First-principles data

tantalum mononitride (space group #187), P_i, most stable site, P takes a site of N and pushes that atom out, P next to 1 N and 6 Ta, host N displaced off the lattice sites by r2SCAN (remark: rough, from a coarse k-mesh) => relaxation volume 20.7 Å³
clean Al(111), gain peak (mostly the C-O stretch of CO bonded to Ru) in the infrared difference spectrum (after less before, reacting groups only, field normal to the surface, 20 cm-1 line width) of the step Ru(dmbd)(CO)3 → Ru(dmbd)(CO)2* + CO* (dmbd = 2,3-dimethylbutadiene), 1.1 nm² surface cell by r2SCAN+rVV10 (remark: not checked against measurements; the product may have lower forms) => infrared intensity gained (per cell, as that of one line of the same height) 160 km/mol